Task: estimate the HSE06 on r2SCAN geometries result for a Ga atom (bonded to 4 O; 3.73 Å from the defect) at interstitial H (charge -1; as H on metal; nearest metals Zn at 1.7 Å, Zn at 1.7 Å, Ga at 2.8 Å, Ga at 3.0 Å and Ga at 3.4 Å) in amorphous 1:3:2 indium-gallium-zinc oxide (remark: such values missed their lab check; a learned potential made the glass; usually not the lowest form at this charge).
Answer: ⁷¹Ga quadrupole coupling C_Q (eQV_zz/h) 16.5 MHz